{"compound": "Ti4AlSiC2", "space_group": "Pm", "system": "at 15 GPa", "method": "GGA-PBEsol", "a [Å]": 4.606, "unit-cell parameter b [Å]": 2.931, "cell length c [Å]": 7.207, "ρ_calc [g/cm^3]": 4.655, "nearest-neighbor distance averaged over all atoms [Å]": 2.117, "distance from carbon to the closest atom in its first coordination shell [Å]": 2.005}
{"compound": "Hf3Zr2O10", "space_group": "I4/mmm", "method": "r²SCAN", "a [Å]": 3.575, "cell length c [Å]": 25.29, "ρ_calc [g/cm^3]": 9.019, "nearest-neighbor distance averaged over all atoms [Å]": 2.186}
{"compound": "LiAg", "space_group": "P3m1", "system": "+2% uniaxial strain along [11-20]", "method": "GGA-PBE", "a [Å]": 2.904, "cell length c [Å]": 9.447, "ρ_calc [g/cm^3]": 5.420, "nearest-neighbor distance averaged over all atoms [Å]": 2.765, "distance from silver to the closest atom in its first coordination shell [Å]": 2.764, "d_max from Ag to its first coordination shell [Å]": 2.995, "lab value": "unstrained LiAg (CsCl type, Pm-3m): density 5.99 g/cm³"}
{"compound": "Sc2AlN3", "space_group": "Immm", "method": "r²SCAN", "a [Å]": 3.071, "unit-cell parameter b [Å]": 4.446, "cell length c [Å]": 9.208, "ρ_calc [g/cm^3]": 4.198, "nearest-neighbor distance averaged over all atoms [Å]": 2.131}
{"compound": "MnNiF4", "space_group": "P-4m2", "method": "PBE+U", "a [Å]": 3.624, "cell length c [Å]": 5.438}
{"compound": "GaAlP2", "space_group": "Ima2", "method": "GGA-PBEsol", "a [Å]": 7.715, "unit-cell parameter b [Å]": 7.715, "cell length c [Å]": 10.91, "ρ_calc [g/cm^3]": 3.245, "nearest-neighbor distance averaged over all atoms [Å]": 2.361}
{"compound": "ScInN2", "space_group": "R-3m", "system": "+0.5% isotropic strain within the (0001) plane", "method": "GGA-PBE", "a [Å]": 3.288, "cell length c [Å]": 31.71, "ρ_calc [g/cm^3]": 6.301, "nearest-neighbor distance averaged over all atoms [Å]": 2.299, "distance from scandium to the closest atom in its first coordination shell [Å]": 2.267, "d_max from Sc to its first coordination shell [Å]": 2.298}
{"compound": "Bi4AsO4Br", "space_group": "C2/m", "system": "at 0.5 GPa", "method": "GGA-PBE", "a [Å]": 12.89, "unit-cell parameter b [Å]": 3.922, "cell length c [Å]": 8.104, "ρ_calc [g/cm^3]": 8.830, "nearest-neighbor distance averaged over all atoms [Å]": 2.443, "distance from bismuth to the closest atom in its first coordination shell [Å]": 2.228}
{"compound": "CdHgBeTe3", "space_group": "P3m1", "method": "GGA-PBE", "a [Å]": 4.453, "cell length c [Å]": 11.04, "ρ_calc [g/cm^3]": 6.175, "nearest-neighbor distance averaged over all atoms [Å]": 2.656, "distance from tellurium to the closest atom in its first coordination shell [Å]": 2.424, "d_max from Te to its first coordination shell [Å]": 2.837}
{"compound": "MoCr3O8", "space_group": "Cmmm", "system": "at 1.5 GPa", "method": "GGA-PBE", "a [Å]": 6.370, "unit-cell parameter b [Å]": 6.477, "cell length c [Å]": 5.915, "ρ_calc [g/cm^3]": 5.171, "nearest-neighbor distance averaged over all atoms [Å]": 1.927, "distance from oxygen to the closest atom in its first coordination shell [Å]": 1.912}
{"compound": "GdNi8As2P3", "space_group": "Pmmn", "method": "PBE+U", "a [Å]": 3.619, "unit-cell parameter b [Å]": 10.59, "cell length c [Å]": 9.705}
{"compound": "Sr5Cr3O10", "space_group": "I4/mmm", "method": "PBE+U", "a [Å]": 5.352, "cell length c [Å]": 17.49}
{"compound": "Ir2GaSb", "space_group": "P-6m2", "method": "GGA-PBE", "a [Å]": 3.899, "cell length c [Å]": 5.557, "ρ_calc [g/cm^3]": 13.07, "nearest-neighbor distance averaged over all atoms [Å]": 2.631}
{"compound": "Sc2Ge2Se5", "system": "2D sheet", "method": "LDA", "a [Å]": 3.836, "nearest-neighbor distance averaged over all atoms [Å]": 2.665, "thickness t measured between outermost atomic centres [Å]": 12.57, "distance from selenium to the closest atom in its first coordination shell [Å]": 2.567, "d_max from Se to its first coordination shell [Å]": 2.819}
{"compound": "La2AuZn", "space_group": "P4/mmm", "system": "+0.8% isotropic strain within the (001) plane", "method": "GGA-PBE", "a [Å]": 3.825, "cell length c [Å]": 7.409, "ρ_calc [g/cm^3]": 8.277, "nearest-neighbor distance averaged over all atoms [Å]": 3.277, "distance from zinc to the closest atom in its first coordination shell [Å]": 3.276, "d_max from Zn to its first coordination shell [Å]": 3.276}
{"compound": "Dy2CrGe2", "space_group": "C2/m", "method": "GGA-PBE", "a [Å]": 11.02, "unit-cell parameter b [Å]": 4.238, "cell length c [Å]": 10.22, "β (conventional cell) [degrees]": 118.1}
{"compound": "TaVS5", "space_group": "I4mm", "system": "at 3 GPa", "method": "GGA-PBE", "a [Å]": 6.306, "cell length c [Å]": 10.64, "ρ_calc [g/cm^3]": 3.080, "nearest-neighbor distance averaged over all atoms [Å]": 2.202, "distance from tantalum to the closest atom in its first coordination shell [Å]": 2.229, "d_max from Ta to its first coordination shell [Å]": 2.333}
{"compound": "ZrW2MoN4", "space_group": "P2/m", "method": "GGA-PBEsol", "a [Å]": 4.988, "unit-cell parameter b [Å]": 2.885, "cell length c [Å]": 5.766, "ρ_calc [g/cm^3]": 12.23, "nearest-neighbor distance averaged over all atoms [Å]": 2.171, "β (conventional cell) [degrees]": 90.12}
{"compound": "Na3TaNb2O9", "space_group": "P-3m1", "system": "at 5 GPa", "method": "GGA-PBE", "a [Å]": 5.575, "cell length c [Å]": 6.828, "ρ_calc [g/cm^3]": 5.237, "nearest-neighbor distance averaged over all atoms [Å]": 2.132, "distance from sodium to the closest atom in its first coordination shell [Å]": 2.779, "d_max from Na to its first coordination shell [Å]": 2.798}
{"compound": "Ni2OF2", "space_group": "P4_2/nmc", "method": "PBE+U", "a [Å]": 7.976, "cell length c [Å]": 5.485}
{"compound": "WMo2", "space_group": "Fmmm", "method": "GGA-PBEsol", "a [Å]": 3.141, "unit-cell parameter b [Å]": 4.444, "cell length c [Å]": 13.31, "ρ_calc [g/cm^3]": 13.43, "nearest-neighbor distance averaged over all atoms [Å]": 2.715}
{"compound": "Sn2Ge2SeSTe2", "space_group": "Pm", "system": "+1.5% isotropic strain within the (001) plane", "method": "rev-vdW-DF2", "a [Å]": 4.864, "unit-cell parameter b [Å]": 4.150}
{"compound": "Ti4Ni4GeSi3", "space_group": "Pm", "method": "GGA-PBEsol", "a [Å]": 6.119, "unit-cell parameter b [Å]": 3.645, "cell length c [Å]": 6.986, "ρ_calc [g/cm^3]": 6.214, "nearest-neighbor distance averaged over all atoms [Å]": 2.386, "β (conventional cell) [degrees]": 90.27}
{"compound": "Hf2Br3Cl3", "space_group": "Cm", "system": "+2% isotropic strain within the (001) plane", "method": "PBE+D3(BJ)", "a [Å]": 6.157, "unit-cell parameter b [Å]": 11.14, "cell length c [Å]": 6.305, "ρ_calc [g/cm^3]": 5.400, "nearest-neighbor distance averaged over all atoms [Å]": 2.545, "distance from chlorine to the closest atom in its first coordination shell [Å]": 2.467}
{"compound": "BaSrTi2O6 (BST 50/50)", "space_group": "Fm-3m", "system": "-2% isotropic strain within the (111) plane", "method": "GGA-PBEsol", "a [Å]": 7.813, "ρ_calc [g/cm^3]": 5.807, "nearest-neighbor distance averaged over all atoms [Å]": 2.109, "distance from titanium to the closest atom in its first coordination shell [Å]": 1.953, "d_max from Ti to its first coordination shell [Å]": 1.954, "strain perpendicular to the (111) plane [%]": 1.240}
{"compound": "SiO2 (silicon(IV) oxide)", "space_group": "Pccn", "method": "r²SCAN", "a [Å]": 4.714, "unit-cell parameter b [Å]": 8.066, "cell length c [Å]": 8.587, "ρ_calc [g/cm^3]": 2.445, "nearest-neighbor distance averaged over all atoms [Å]": 1.608, "lab value": "SiO2 (amorphous, fused quartz glass): density 2.2 g/cm³ (293 K)"}
{"compound": "Si5C3Ge2", "space_group": "R3m", "method": "LDA", "a [Å]": 3.324, "cell length c [Å]": 44.40, "ρ_calc [g/cm^3]": 3.773, "nearest-neighbor distance averaged over all atoms [Å]": 1.971}
{"compound": "In4AlBN6", "space_group": "P3m1", "system": "at 8 GPa", "method": "GGA-PBEsol", "a [Å]": 3.293, "cell length c [Å]": 15.97, "ρ_calc [g/cm^3]": 6.434, "nearest-neighbor distance averaged over all atoms [Å]": 1.923, "distance from indium to the closest atom in its first coordination shell [Å]": 2.079, "d_max from In to its first coordination shell [Å]": 2.132}
{"compound": "SnSi5C2Ge4", "space_group": "Cm", "method": "r²SCAN", "a [Å]": 16.19, "unit-cell parameter b [Å]": 3.707, "cell length c [Å]": 7.462, "ρ_calc [g/cm^3]": 4.371, "nearest-neighbor distance averaged over all atoms [Å]": 2.131, "β (conventional cell) [degrees]": 103.3}
{"compound": "NiAs-type nickel monoselenide", "method": "r²SCAN", "a [Å]": 3.652, "cell length c [Å]": 5.262, "ρ_calc [g/cm^3]": 7.522, "nearest-neighbor distance averaged over all atoms [Å]": 2.485, "distance from nickel to the closest atom in its first coordination shell [Å]": 2.485, "d_max from Ni to its first coordination shell [Å]": 2.631, "lab value": "a = 3.66, c = 5.35 Å (NiAs type), density 7.2 g/cm³ (hexagonal, 298 K)"}
{"compound": "Pb3S2Se", "space_group": "P-3m1", "method": "GGA-PBEsol", "a [Å]": 4.221, "cell length c [Å]": 10.33, "ρ_calc [g/cm^3]": 7.965, "nearest-neighbor distance averaged over all atoms [Å]": 2.971, "distance from lead to the closest atom in its first coordination shell [Å]": 2.957, "d_max from Pb to its first coordination shell [Å]": 3.037}
{"compound": "full-Heusler NbFe2Al", "space_group": "Fm-3m", "method": "GGA-PBE", "a [Å]": 5.907, "ρ_calc [g/cm^3]": 7.462, "nearest-neighbor distance averaged over all atoms [Å]": 2.558, "distance from aluminum to the closest atom in its first coordination shell [Å]": 2.558, "d_max from Al to its first coordination shell [Å]": 2.558}